Calculated properties

strontium gold arsenide (SrAu2As2) [No. 139] | DFT (PBEsol) | lowest optical phonon at the zone centre (negative if imaginary): 28.09 cm⁻¹